DFT results

| crystal | system | method | remark | overall free-energy barrier ΔG‡ (25 °C, largest climb from the reactants or any earlier minimum) [kJ mol⁻¹] | base-10 logarithm of the per-bond Eyring rate in s⁻¹ at 25 °C and an etchant concentration of 1 mol L⁻¹ |
|---|---|---|---|---|---|
| Zr-O bond breaking by Cl⁻(aq) in ZrO$_{2}$ modeled as a Zr(OH)$_{3}$-OZr(OH)$_{3}$ cluster | 3 additional explicit water molecules, 1 M etchant, pathway in which the metal first binds the incoming group | ωB97M-V/SMD//B3LYP-D4 | this method missed its lab check; the metal has fewer neighbors than in many solids, so may react far more easily than its film; the metal may hold too few waters; ωB97M-V's barriers on metals are below measured ones; forms with a further bridge, which can be much lower, were left out | 54.0 | 3.3 |